Simulation summary

Task: estimate the r2SCAN on HSE06 geometries result for Sc on Al's site next to a vacancy of N in wurtzite AlN in P63mc (charge 0, spin 1/2, about Cs symmetry, nucleus: Al with 3 N at 1.89 to 1.92 Å, 2.99 Å from the atom with the most spin, mean of 2 alike) (remark: the isotropic part lacks core polarization).
Answer: isotropic hyperfine parameter a for ²⁷Al 210 MHz and ²⁷Al anisotropic hyperfine constant b (A∥ = a + 2b) 15.5 MHz

Q: What does DD-PBE0 on HSE06 geometries give for Hf on Al's site next to Mg on Al's site in alpha-Al2O3 in R-3c (charge -1, spin 1/2, about C3 symmetry, nucleus: Al with 6 O at 1.86 to 1.99 Å, 3.73 Å from the atom with the most spin) (remark: the isotropic part lacks core polarization)?
A: The isotropic hyperfine parameter a for ²⁷Al is -0.19 MHz and the ²⁷Al anisotropic hyperfine constant b (A∥ = a + 2b) is 1.08 MHz.